| Formula | Space group | System | Method | Remark | Result |
|---|---|---|---|---|---|
| GaS | - | two-dimensional crystal, on the lattice of GaSe | PBEsol | - | E_vac − E_VBM 6.0 eV |
| ordered Ge₁.₅Si₁.₅N₄ | Pm | -0.8% biaxial strain in the (001) plane | r2SCAN | - | lattice constant a 7.748 angstrom; lattice parameter b 2.969 angstrom; cell parameter along the c axis 7.856 angstrom; density 4.372 g/cc; average nearest-neighbour interatomic distance 1.761 angstrom; min. Ge–1NN distance 1.790 angstrom |
| NbTi₃Si₈ | Pmm2 | - | PBEsol | - | average volume per atom 14 Å^3/atom |
| NbMoS₄ | - | two-dimensional crystal | PBE | - | average nearest-neighbour interatomic distance 2.431 angstrom; thickness between the outermost atoms 3.125 angstrom; lattice constant a 3.277 angstrom; lattice parameter b 5.683 angstrom; average of the 6 shortest interatomic distances from the Nb site 2.464 angstrom |
| CaAgO₂ | Cmme | - | PBE+D4 | - | calculated electronic band gap 0.0 eV |
| BaPd₂CS | P4mm | - | PET-MAD-S 1.6 (machine-learned potential) | - | minimum optical phonon frequency ω_min at the Γ point (imaginary modes negative) 38.45 cm-1 |
| NdRh2As2 | P4/nmm | - | PBE | - | net magnetic moment μ 0.7 μ_B/atom |
| Fe₂CoNi | P4/mmm | - | PBE | without LO-TO splitting | highest-frequency Γ mode without LO–TO splitting 247 cm-1 |
| NaLiCo₂O₄ | Pmm2 | -2.4% uniaxial strain along [001] | PBEsol | - | energy difference ΔE with respect to the unstrained lattice 1.075 meV per atom; uniaxial tensile stress (negative in compression) -0.997 GPa |
| ordered Cd₀.₅Mg₀.₅Te | P3m1 | -1.6% biaxial strain in the (0001) plane | PBEsol | - | lattice constant a 4.502 angstrom; cell parameter along the c axis 7.565 angstrom; density 4.901 g/cc; average nearest-neighbour interatomic distance 2.779 angstrom; min. Mg–1NN distance 2.766 angstrom; first-shell Mg bond distance (max.) 2.792 angstrom |
| PtAu₄ | Im3̄m | - | LDA | - | calculated electronic band gap 0.0 eV |
| Cd2STe | P63mc | P3m1 order with 50% unlike pairs | r2SCAN | - | average volume per atom 30 Å^3/atom |
| tetragonal WO₃ | P4/nmm | +3% uniaxial strain along [110] | PBE | without LO-TO splitting | highest-frequency Γ mode without LO–TO splitting 970 cm-1 |
| PdPt₅Ge₃ | Amm2 | - | PBEsol | - | D(E) averaged from about 0.2 eV below to about 0.2 eV above E_F 0.231 states/eV per atom |
| InGa₃Al₂As₆ | P3m1 | - | PET-OMAD-S (machine-learned potential) | - | heat of formation -0.3 eV per atom |
| LaNiIn2 | Cmcm | - | PBE | - | average volume per atom 24 Å^3/atom |